According to DFT-LDA, polar orthorhombic (Pca21) HfO2 with Ba on 3.12% of the cation sites and compensating vacancies on 1.56% of the O sites (clamped to the polar phase's (111) plane at +3% biaxial strain, in its own lowest orientation, one quasi-random Hf31BaO63 cell) (remark: not checked against measurements) has an energy relative to the polar o-phase (Pca2_1) film of 0.0 meV per formula unit.
At the BEEF-vdW on rescaled rev-vdW-DF2 geometries level, Cu in place of one Ru atom 2.2 Å below the Ru/Si-terminated CsCl-type RuSi(110) surface (remark: the same calculation in rev-vdW-DF2 missed its lab check on pure metals) shows a substitution energy E_sub (Cu on the Ru site, elemental solid reference states) of 1.74 eV and an E_segr from a like site at 4.2 Å depth to this site (negative if exothermic) of -0.54 eV.
According to r2SCAN with half a core hole, an O atom (neighbours Ga at 1.85 Å (which has 4 O), Ga at 1.87 Å (4 O), Zn at 1.99 Å (3 O); 2.55 Å from the defect) at an O vacancy (charge 0; the missing O was bonded to 1 In, 2 Ga and 1 Zn; nearest metals In at 1.4 Å, Ga at 1.8 Å, Zn at 2.5 Å, Ga at 2.5 Å and Ga at 3.5 Å) in amorphous indium gallium zinc oxide with an atomic ratio of In:Ga:Zn = 1:2:1 (remark: such values missed their lab check; a learned potential made the glass) has an E_onset(with defect) − E_onset(without defect) for the same atom's O K-edge absorption of -0.20 eV and a ΔE_centroid (O K-edge XAS, relative to the same atom without the defect) of 0.00 eV.
According to HSE, interstitial N in monoclinic hafnia (in its lowest form at each charge) (remark: not checked against measurements) has a (2+/3+) charge transition level above the VBM of 0.94 eV, a ∂(ε(+3/+2) − E_VBM)/∂P of -21 meV/GPa and a pressure coefficient of the energy separation from the (+3/+2) level up to the CBM of 21 meV/GPa.
According to r2SCAN+rVV10, wurtzite Al0.67Sc0.33N with Ca on 8.33% of the cation sites and O on 8.33% of the anion sites (stress-free, one quasi-random Al28Sc16Ca4N44O4 cell) (remark: this method missed its lab check) has an ε_xx^∞ (x ⊥ c) of 4.94 and an out-of-plane optical dielectric constant (parallel to c) of 5.09.
According to r2SCAN+rVV10, a top Zn atom (originally bonded to 4 F and 1 O) carrying 1 OiPr (the surface has 1 F fewer) on fluorinated w-ZnO(10-10) (11.9 F/nm²) (1.34 nm² cell) (remark: the surface is metastable, as it has a lower form) has a Bader charge on Zn of 1.40 e, a Q_Bader(ligands, total) of -0.57 e, a Δz(Zn), outward positive of 0.05 Å, a minimum bond length of the Zn atom to the surface of 1.96 Å and a number of unbroken bonds between the Zn atom and the surface of 4.
According to rev-vdW-DF2//r2SCAN+rVV10, the reaction [C4H11O3Si]* + Ru(tmm)(CO)3 → [C4H11O3Si]Ru(tmm)(CO)2* + CO (Ru(tmm)(CO)3 = tricarbonyl(trimethylenemethane)ruthenium) at a full inhibitor layer of butyltrihydroxysilane (bound by Si(nBu)(OH)3 → SiC4H11O3* + H*; 2.8 per nm²), less one molecule per cell, on amorphous SiO2 with a methylated surface, used as a model of SiOCH, having 2.8 Si-CH3 and 1.4 OH per square nanometer (1.45 nm² cell) (remark: not checked against measurements; one patch of a glass that a learned potential made; the slab may have a lower form) has a ΔE_rxn (separated reactants → adsorbed products) of 0.81 eV and a ΔE_r for non-interacting reactants going to non-interacting products of 0.93 eV.
At the transition-state theory with Eckart tunneling on ωB97M-V//ωB97X-D3(BJ) level, the gas-phase reaction CH3C(O)OH + Si(OCH3)(OSiH3)3 → Si(OH)(OSiH3)3 + CH3OC(CH3)O (second reactant: a molecular model of a methoxy group; surface modeled: silica) (remark: not checked against measurements) shows a log10 P_rxn (per collision, T = 100 °C, high-pressure limit) of -41.4, a log10 P_rxn (per collision, T = 200 °C, high-pressure limit) of -34.1, a log10 P_rxn (per collision, T = 300 °C, high-pressure limit) of -29.4 and a log10 P_rxn (per collision, T = 400 °C, high-pressure limit) of -26.0.
According to r2SCAN+rVV10, polar orthorhombic (Pca21) ZrO2 with Al on 6.25% of the cation sites, Ge on 3.12% of the cation sites and compensating vacancies on 1.56% of the O sites (stress-free, one quasi-random Zr29Al2GeO63 cell) (remark: not checked against measurements; the polar phase is strongly distorted) has a cell length a of 5.263 Å, a b of 5.024 Å and a c-axis lattice parameter of 5.065 Å.
At the RPBE//rev-vdW-DF2 level, the CCHCHCHCHCO/Rh(111) adsorption system (remark: the same calculation in rev-vdW-DF2 missed its lab check) shows a reaction energy to form it from the gases CH4, H2O and H2 of 8.14 eV.
According to PBEsol + Boltzmann transport, B19 MoRh (Pmma) (remark: the same calculation in r2SCAN missed its lab check; the lattice has imaginary phonons at 295 K in one or more functionals) has an electron-phonon resistivity at 673 K along [100] of 27.3 uOhm cm, a ρ_ph along the b axis at 673 K of 23.0 uOhm cm, an electron-phonon resistivity at 673 K along [001] of 27.1 uOhm cm and a direction-averaged phonon-limited resistivity at 673 K of 25.6 uOhm cm.
At the ωB97M-V/SMD//B3LYP-D4 with 12 explicit outer waters level, aqueous [Co(OH)4(H2O)2]⁻ (octahedral, singlet) shows an average summed intrinsic atomic orbital charge of the outer-sphere waters of -0.55 e.